Simulation summary

reactant complex of the gas-phase reaction Hf(CH3O)3Cp + Si(OH)2(OSiH3)2 → Hf(OSi(OH)(OSiH3)2)(CH3O)2Cp + CH3OH, singlet; second reactant: a molecular model of a geminal silanol; surface modeled: silica by ωB97X-D3(BJ) → H-O distance (bond that the reaction forms) 1.75 Å, H-O Mayer bond order (bond that the reaction forms) 0.08
the reactant complex of the gas-phase reaction Ru(chd)(CO)2 + Si(OOH)(OSiH3)3 → RuH(OOSi(OSiH3)3)(chd)(CO)2, singlet; second reactant: a molecular model of a hydroperoxide; surface modeled: silica; chd: 1,3-cyclohexadiene by ωB97X-D3(BJ) → H-O distance (bond that the reaction breaks) 0.97 Å, H-O Mayer bond order (bond that the reaction breaks) 0.96, Ru-H distance (bond that the reaction forms) 4.71 Å, Ru-H Mayer bond order (bond that the reaction forms) 0.00, Ru-O distance (bond that the reaction forms) 4.43 Å, Ru-O Mayer bond order (bond that the reaction forms) 0.00
transition state of the gas-phase reaction Ru(tmm)(CO)2 + HOSiH2OSiH2OH → RuH(OSiH2OSiH2OH)(tmm)(CO)2, triplet path; second reactant: a molecular model of a pair of neighbouring silanols; surface modeled: silica; tmm: trimethylenemethane by ωB97X-D3(BJ) → H-O distance (breaking bond) 1.48 Å, H-O Mayer bond order (breaking bond) 0.25, Ru-H distance (forming bond) 1.65 Å, Ru-H Mayer bond order (forming bond) 0.61, Ru-O distance (forming bond) 2.12 Å, Ru-O Mayer bond order (forming bond) 0.38
gas-phase reaction CH3C(O)OH + Si(OH)(OSiH3)3 → H2O + Si(OSiH3)3(OC(O)(CH3)), second reactant: a molecular model of a lone silanol; surface modeled: silica by ωB97X-D3(BJ) → H-O distance (new bond in the first product) 0.96 Å, H-O Mayer bond order (new bond in the first product) 1.00, Si-O distance (new bond in the second product) 1.68 Å, Si-O Mayer bond order (new bond in the second product) 1.11, Hirshfeld charge on the Si at the reaction site in the second product 0.62 e
transition state of the gas-phase reaction CoCp(CO) + SiF(OH)(OSiH3)2 → CoH(OSiF(OSiH3)2)Cp(CO), triplet path; second reactant: a molecular model of a silanol beside a fluoride; surface modeled: silica by ωB97X-D3(BJ) → H-O distance (breaking bond) 1.55 Å, H-O Mayer bond order (breaking bond) 0.13, Co-H distance (forming bond) 1.48 Å, Co-H Mayer bond order (forming bond) 0.65, Co-O distance (forming bond) 1.97 Å, Co-O Mayer bond order (forming bond) 0.54
transition state of the gas-phase silylation Rh(C2H4)2(acac) + SiH4 → Rh(C2H4)2(SiH3) + Hacac, singlet path, step 2 of 2; Hacac: acetylacetone (enol), acac: acetylacetonate by ωB97X-D3(BJ) → H-O distance (bond that the reaction forms) 1.44 Å, H-O Mayer bond order (bond that the reaction forms) 0.26